rVV10 predicts that C7H7NO2Se4 (P21/c) has a formation energy from the elements of -0.10 eV/atom.
MACE-MPA-0 (machine-learned potential) predicts that cadmium zirconate (Pnma) has a formation energy from the elements of -2.54 eV/atom.
HSE06 predicts that NbMo2Mn6Si3 (C2/m) has a formation energy from the elements of 0.52 eV/atom.
HSE06 gives Sc2GeSe4 (P1) (P1 ordering, 61% unlike pairs) a formation energy from the elements of -1.40 eV/atom.
LAK gives TiTaRu2Ga4 (P4mm) (remark: doubtful: it includes the strain energy of another functional's geometry) a formation energy from the elements of -0.27 eV/atom.
PBEsol gives Sc5Al3 (P4/mmm) a formation energy from the elements of -0.36 eV/atom.
AM05 predicts that AgNi8CuSn2 (P3m1) (remark: doubtful: it includes the strain energy of another functional's geometry) has a formation energy from the elements of -0.01 eV/atom.
r2SCAN+rVV10 gives Fe2Ga2Se5 (P-3m1) (remark: not the ground state) a formation energy from the elements of -0.44 eV/atom.
r²SCAN predicts that SrBi2Se6 (P-31m) has a formation energy from the elements of -0.48 eV/atom.
PET-OMat-S (machine-learned potential) gives Sr2NiPdSe4 (C2/m) a formation energy from the elements of -1.06 eV/atom.
revTPSS predicts that LaCu6As2 (P4/mmm) (remark: doubtful: it includes the strain energy of another functional's geometry) has a formation energy from the elements of -0.35 eV/atom.
PET-MAD-S 1.6 (machine-learned potential) predicts that MgAlB4 (P6/mmm) has a formation energy from the elements of -0.19 eV/atom.